Simulation summary

unsupported 8-cation-layer HfO2 (100) slab cleaved from the tetragonal P42/nmc phase, indexed on a 3.6 × 3.6 × 5.2 Å cell, with 3 × (O added as a peroxide) on each face per 37 Å² cell by r2SCAN+rVV10 (remark: not checked against measurements; it may have no barrier to the lower form; only metastable) → mean bond length of peroxide O bound to 3 cations (at the face with the higher vacuum level) 2.19 Å, mean Bader charge of peroxide O bound to 3 cations (at the face with the higher vacuum level) -0.80 e